{"compound": "ZnGa₂Te₂Se₂", "space_group": "#5", "method": "MACE-MPA-0 (machine-learned potential)", "shear modulus (Hill average) [GPa]": 19.62, "Young's modulus (Hill average) [GPa]": 49.75, "highest zone-centre vibration of the computed cell [cm⁻¹]": 219.4, "Poisson's ratio (Hill average)": 0.268, "longitudinal speed of sound in a polycrystal [km/s]": 3.472, "transverse speed of sound in a polycrystal [km/s]": 1.955}
{"compound": "Ca₂Zn₄B₄ON", "space_group": "#65", "method": "PET-OMat-S (machine-learned potential)", "shear modulus (Hill average) [GPa]": 58.86, "Young's modulus (Hill average) [GPa]": 149.9, "Poisson's ratio (Hill average)": 0.273, "longitudinal speed of sound in a polycrystal [km/s]": 6.401, "transverse speed of sound in a polycrystal [km/s]": 3.575, "elastic Debye temperature [K]": 511.0}
{"compound": "As₃PSe₆", "space_group": "#6", "method": "PET-OMat-S+D3(BJ) (machine-learned potential)", "shear modulus (Hill average) [GPa]": 17.49, "Young's modulus (Hill average) [GPa]": 44.26, "Poisson's ratio (Hill average)": 0.265}
{"compound": "Cu₃Ir₄Ga₂", "space_group": "#164", "method": "MACE-MPA-0 (machine-learned potential)", "shear modulus (Hill average) [GPa]": 62.09, "Young's modulus (Hill average) [GPa]": 170.2, "elastic constant C11 [GPa]": 347.5, "elastic constant C12 [GPa]": 183.4, "elastic constant C13 [GPa]": 145.2, "elastic constant C33 [GPa]": 336.8}
{"compound": "In₄Ga₂AlAsSb₆", "space_group": "#8", "method": "PET-MAD-S 1.6 (machine-learned potential)", "shear modulus (Hill average) [GPa]": 24.35, "Young's modulus (Hill average) [GPa]": 62.22, "highest zone-centre vibration of the computed cell [cm⁻¹]": 311.7, "energy of mixing from Ga6AlAsSb6 and In6AlAsSb6 in the Imm2 structure [meV/atom]": 8.421, "Poisson's ratio (Hill average)": 0.277, "Vickers hardness (empirical estimate) [GPa]": 3.678}
{"compound": "La2O2Te", "space_group": "P-3m1", "method": "SevenNet-l3i5 (machine-learned potential)", "shear modulus (Hill average) [GPa]": 33.46, "Young's modulus (Hill average) [GPa]": 86.20, "elastic constant C11 [GPa]": 109.4, "elastic constant C12 [GPa]": 48.06, "elastic constant C13 [GPa]": 45.59, "elastic constant C33 [GPa]": 112.5}
{"compound": "Sr4Mn4SnGe3", "space_group": "I4mm", "method": "r²SCAN", "remark": "not the ground state; doubtful", "shear modulus (Hill average) [GPa]": 31.64, "Young's modulus (Hill average) [GPa]": 76.38, "highest zone-centre vibration of the computed cell [cm⁻¹]": 205.9, "Poisson's ratio (Hill average)": 0.207, "longitudinal speed of sound in a polycrystal [km/s]": 4.187, "transverse speed of sound in a polycrystal [km/s]": 2.546}
{"compound": "Ta₆CN₅", "space_group": "#162", "method": "PET-MAD-S 1.6 (machine-learned potential)", "shear modulus (Hill average) [GPa]": 181.6, "Young's modulus (Hill average) [GPa]": 444.2, "elastic constant C11 [GPa]": 505.9, "elastic constant C12 [GPa]": 187.8, "elastic constant C13 [GPa]": 113.2, "elastic constant C33 [GPa]": 568.1}